First-principles data

1. sodium antimony hexafluoride (R-3, #148), on the lattice of NaBiF6: DFT (LDA) (remark: doubtful) orientationally averaged effective hole mass (harmonic average) 6.931 m_e
2. Ga2Mg2O5 (R3m, #160): PBEsol+U (remark: doubtful) orientationally averaged effective hole mass (harmonic average) 3.026 m_e
3. PdKRbCl4 (Pmmm, #47): DFT-r2SCAN (remark: doubtful) orientationally averaged effective hole mass (harmonic average) 3.050 m_e
4. Sn2Cd2AsP3 (C2, #5): mBJ orientationally averaged effective hole mass (harmonic average) 0.207 m_e
5. ScAgSnS3 (Cmc21): DFT-PBEsol orientationally averaged effective hole mass (harmonic average) 0.751 m_e, shear modulus (VRH average) 21.96 GPa, isotropic Young's modulus in the Voigt–Reuss–Hill (VRH) scheme 56.00 GPa, highest Γ-point phonon frequency of the simulation cell 350.3 cm-1, Hill-averaged Poisson ratio 0.275, vL (polycrystal) 3.862 km/s
6. GaIn2AlO4F4 (Cm, #8): DFT-r2SCAN (remark: doubtful) orientationally averaged effective hole mass (harmonic average) 5.287 m_e
7. Nb2SrCaBa2O9 (P-3m1, #164): DFT-r2SCAN (remark: doubtful) orientationally averaged effective hole mass (harmonic average) 1.884 m_e
8. Cd6S5Se (P31m, #157): DFT-r2SCAN orientationally averaged effective hole mass (harmonic average) 0.396 m_e
9. Ga4InAgS4Se4 (P-42m, #111): DFT-r2SCAN orientationally averaged effective hole mass (harmonic average) 0.815 m_e, highest Γ-point phonon frequency of the simulation cell 349.5 cm-1, formation energy referenced to the P-42m phases of AgIn5S4Se4 and AgGa5S4Se4 9.748 meV atom⁻¹
10. HgMg3Te4 (Pm, #6): TM orientationally averaged effective hole mass (harmonic average) 0.346 m_e
11. Bi2ZnMg2CaN6 (P1, #1): DFT-r2SCAN (remark: doubtful) orientationally averaged effective hole mass (harmonic average) 0.409 m_e
12. Sc4Al3GaO12 (P-1): DFT-PBEsol orientationally averaged effective hole mass (harmonic average) 1.163 m_e, shear modulus (VRH average) 112.5 GPa, isotropic Young's modulus in the Voigt–Reuss–Hill (VRH) scheme 287.1 GPa, Hill-averaged Poisson ratio 0.277, vL (polycrystal) 8.899 km/s